We ran r²SCAN+rVV10 on the reaction O-H* + GaCl3 → O-GaCl2* + HCl (first ligand exchange) on hydroxylated rutile SnO2(110), with 4.7 terminal OH and 4.7 bridging OH per nm² (1.29 nm² cell) (remark: sensitive to the slab's thickness) and found that its Bader charge of the reacting H atom at the transition state is 0.51 e, its Bader charge of the reacting Ga atom at the transition state is 1.80 e and its Bader charge of the reacting Cl atom at the transition state is -0.58 e.